First-principles data

trigonal Ta3SiC2S4 (P-3m1, #164) was studied in r²SCAN+rVV10, for the best-conducting or the mean polarisation, where its energy of the lowest-lying plasmon mode for the most conducting or the mean polarization equals 22.52 eV.
Within r²SCAN+D4, for the best-conducting or the mean polarisation, TiMo2 (I4/mmm) is found to have an energy of the lowest-lying plasmon mode for the most conducting or the mean polarization of 11.13 eV.